Calculated properties

| Formula | Space group | System | Theory | Calculated gap between filled and empty levels [eV] |
|---|---|---|---|---|
| orthorhombic In2AlBP4 | #38 | Pb_Al defect, sublattice concentration 1/4 | GGA-PBEsol | 0.000 |